According to DFT-PBEsol, Ba4Tl3InBi4 [Cm] (remark: doubtful) has a direction-averaged optical dielectric constant of 16.77 and a direction-averaged n(0) of 4.095.
At the DFT-PBEsol level, InGa2Al2P5 [I-4m2] (remark: doubtful) shows a direction-averaged optical dielectric constant of 9.821 and a direction-averaged n(0) of 3.134.
According to DFT-PBEsol, Mg2Cd2STe3 [Cm] (-3.6% isotropic strain within the (001) plane) (remark: doubtful) has a direction-averaged optical dielectric constant of 6.704 and a direction-averaged n(0) of 2.589.
According to DFT-PBEsol, Mg4Cd2Te5Se [P1] has a direction-averaged optical dielectric constant of 6.327 and a direction-averaged n(0) of 2.515.
At the DFT-r2SCAN level, Rb2MgICl3 [Immm] shows a direction-averaged optical dielectric constant of 2.582 and a direction-averaged n(0) of 1.607.
According to DFT-PBEsol, ScNbS4 [C2/m] (remark: doubtful) has a direction-averaged optical dielectric constant of 12.49 and a direction-averaged n(0) of 3.534.
According to DFT-PBEsol, MgCdZn3SSe4 [Cm] has a direction-averaged optical dielectric constant of 6.606 and a direction-averaged n(0) of 2.570.
At the DFT-PBEsol level, Rb2CuBi [Cmcm] (remark: doubtful) shows a direction-averaged optical dielectric constant of 7.663 and a direction-averaged n(0) of 2.768.